First-principles data

RPBE//rev-vdW-DF2 predicts that MoO* → Mo* + O* on Mo(110) has an activation energy (Ea) relative to the adsorbed reactant state of 0.13 eV.

rev-vdW-DF2 gives the reaction Ru(C2H5)Cp(CO)* → Ru(C2H5)(Cp)* + CO* on Ru(0001) (remark: this method missed its lab check) an activation energy (Ea) relative to the adsorbed reactant state of 0.18 eV.

optB88-vdW//rev-vdW-DF2 gives RhCl(CO)2(ads) → Rh(CO)2(ads) + Cl(ads) on Rh(111) at a H precoverage of 6.0 nm⁻² (surface cell area 1.01 nm²) (remark: the same calculation in rev-vdW-DF2 missed its lab check on clean surfaces' barriers) an activation energy (Ea) relative to the adsorbed reactant state of 0.09 eV, an Ea,app (from the gas-phase reactant) of -3.25 eV and a coverage-induced shift of the transition-state energy from its clean-surface value, both relative to the gas phase of 0.05 eV.

optB88-vdW//rev-vdW-DF2 gives the reaction O2* → 2 O* on Ir(111) precovered with 5.8 O per nm² (1.03 nm² cell) (remark: the same calculation in rev-vdW-DF2 missed its lab check on clean surfaces' barriers) an activation energy (Ea) relative to the adsorbed reactant state of 0.19 eV, a reverse barrier height, Eb,rev, from products at infinite separation on the surface of 1.97 eV and a coverage-induced shift of the transition-state energy from its clean-surface value, both relative to the gas phase of 0.35 eV.